Calculated properties

| Crystal | Symmetry | Method | Result |
|---|---|---|---|
| InGa2AlO6 | C2/c, #15 | Boltzmann equation in r2SCAN | share of the lattice thermal conductivity that is tunnelling between modes at 300 K by the Boltzmann equation in r2SCAN 3.00 %; ratio of the lattice thermal conductivity in r2SCAN at 300 K in the best direction to that in the worst 1.62; lattice thermal conductivity in r2SCAN at 300 K in the worst direction 10.37 W/(m K); mean width of the phonons, as a share of their frequency, in r2SCAN at 300 K 1.2 %; mean lattice thermal conductivity at 300 K by the Boltzmann equation in r2SCAN 13.18 W/(m K) |
| Nb4Co4Si7 | I4/mmm, #139 | r2SCAN, from the optical spectrum | plasma energy of the free electrons 2.39 eV |